DFT results

TaVMoC2 (R3m) (+1.5% uniaxial strain along [1-100]) was studied in PBE, where its near-Fermi-level density of states (DOS, window half-width ≈ 0.2 eV) equals 0.664 states/eV per atom, its elastic strain energy equals 2.635 meV per atom and its σ_uniaxial (tensile > 0) equals 4.956 GPa.